Computed values

compound	symmetry	system	theory	average volume per atom [A^3/atom]
orthorhombic Ti2CuAl	Cmmm	+1.2% uniaxial strain along [100]	DFT (PBE)	15